Within r2SCAN+rVV10, one O atom on free-standing graphene with a single C vacancy whose 3 rim atoms are replaced by N (at the transition state for passing through) (remark: bonds of the sheet break open) is found to have a harmonic frequency of the adsorbate's highest mode (frozen substrate) of 1226 cm-1, an ω_harm of the guest (2nd highest mode, fixed sheet) of 650 cm-1 and a harmonic wavenumber of the guest with the sheet held still, 3rd highest mode, negative if imaginary of -134 cm-1.
one F atom on free-standing graphene with a six-atom hole (one ring) whose 6 rim atoms are replaced by O (at the transition state for passing through) was studied in r2SCAN+rVV10 (remark: an electronic state is unsure), where its harmonic frequency of the adsorbate's highest mode (frozen substrate) equals 179 cm-1 and its ω_harm of the guest (2nd highest mode, fixed sheet) equals 153 cm-1.
a single Si atom on free-standing single-layer 1H-WS2 with a monovacancy in the upper S plane (landing geometry for approach from above) was studied in r2SCAN+rVV10, where its harmonic frequency of the adsorbate's highest mode (frozen substrate) equals 357 cm-1, its ω_harm of the guest (2nd highest mode, fixed sheet) equals 267 cm-1 and its 3rd highest guest harmonic frequency in the rigid-membrane approximation equals 254 cm-1.